Calculated properties

coincidence interface of Ir(111) with Ta-terminated WC-type TaN(0001), surface cell ratio 16:13, misorientation 13.9°, ε1 = 2.7% and ε2 = 2.7% in TaN / r2SCAN (remark: an idealized interface) / lowest formation energy of an interfacial Ir vacancy (against bulk Ir): 1.15 eV / lowest formation energy of an interfacial Ir interstitial (against bulk Ir): 4.11 eV